Computed values

With r2SCAN meta-GGA, we obtain for the point defect Li_Ga in cubic GaAs a Bader charge of the Li atom in charge state -2 of 0.84 e.
Calculations on Li on Ga's site in CuAu-ordered GaAlAs2 in P-4m2 (an ordered alloy) with r2SCAN meta-GGA yield a Bader charge of the Li atom in charge state -1 of 0.85 e and a Bader charge of the Li atom in charge state -2 of 0.85 e.
Calculations on the point defect Li_Sn in cassiterite (SnO2) with r2SCAN meta-GGA yield a Bader charge of the Li atom in charge state -1 of 0.91 e, a Bader charge of the Li atom in charge state -2 of 0.91 e and a Bader charge of the Li atom in charge state -3 of 0.91 e.
Calculations on the point defect Li_Zr in ferroelectric orthorhombic ZrO2 with r2SCAN meta-GGA yield a Bader charge of the Li atom in charge state +1 of 0.91 e, a Bader charge of the Li atom in charge state 0 of 0.91 e, a Bader charge of the Li atom in charge state -1 of 0.91 e and a Bader charge of the Li atom in charge state -3 of 0.92 e.
With r2SCAN meta-GGA, we obtain for the point defect Li_C in 3C-SiC a Bader charge of the Li atom in charge state +3 of 0.81 e and a Bader charge of the Li atom in charge state +2 of 0.81 e.